First-principles data

DFT (PBEsol) predicts that CuSbSe(100) (Pmn21) (9.6 Å slab) has a work function of 4.7 eV.
r2SCAN meta-GGA gives RuCo2Ni2Al5(010) (Amm2) (8.0 Å slab) (remark: doubtful) a work function of 4.8 eV.
DFT (PBEsol) predicts that MgPrGa(10-10) (P-62m) (6.4 Å slab) has a work function of 2.8 eV.
rev-vdW-DF2 gives La3Cu2Zn(110) (P4/mmm) (10.3 Å slab) a work function of 3.0 eV.
DFT (PBEsol) gives RhNi2Al3(101) (P4/mmm) (13.8 Å slab) a work function of 4.4 eV.
HISS gives CoPd2(001) (C2/m) (11.9 Å slab) (remark: doubtful) a work function of 4.6 eV.
DFT (PBEsol) gives the (10-10) surface of TiRhP (P-62m) (21.5 Å film) a work function of 3.8 eV.
r2SCAN meta-GGA predicts that a (110) thin film of ZrAuZn2 (≈9 Å thick, Zn → Ga substitution at the outermost Zn sites) has a work function of 4.2 eV.
r2SCAN meta-GGA predicts that a (0001) thin film of La (approximately 15 Å thick) has a work function of 3.3 eV.
HSE06 hybrid DFT predicts that TiV2Ir(110) (Ama2) (7.8 Å slab) has a work function of 4.0 eV.
HISS predicts that Ta2WMoP4(11-20) (P-6m2) (8.1 Å slab) has a work function of 4.4 eV.
DFT-LDA gives TiPdGe(11-20) (P63mc) (8.4 Å slab) a work function of 4.6 eV.
r2SCAN meta-GGA gives TaNbWSi6(010) (Fmm2) (8.0 Å slab) a work function of 4.3 eV.
BEEF-vdW gives a (100) thin film of Pt2Pd2Sn (approximately 9 Å in thickness, {100}-oriented with respect to the parent tetragonal axes) a work function of 5.0 eV.
DFT-LDA predicts that Ta2Ru3(110) (I4/mmm) (6.7 Å slab) has a work function of 4.7 eV.
r2SCAN meta-GGA gives UPdIn(10-10) (P-62m) (6.2 Å slab) a work function of 3.1 eV.